Simulation summary

When HfV₂Al₂In₂ (space group Imm2) is calculated with hybrid DFT (HSE06), the theoretical band-gap energy is 0.00 eV.